HSE06 ΔSCF predicts that a Ga atom (bonded to 3 N at 1.92 to 1.94 Å and 1 O at 2.01 Å; bonded to the added O; 0.8 Å into the GaN from the interface at the Ga face (0001) of GaN) at a Ga dangling bond (backed by three N) with added OH (charge 0; 0.4 Å into the amorphous SiO2 from the interface at the Ga face (0001) of GaN) in a stack of SiO2 on polar GaN surfaces (remark: atoms' shifts narrowly missed their lab check; one small model of the interface) has a core-level Ga 2p binding-energy shift (relative to the same atom without the defect) of 1.11 eV.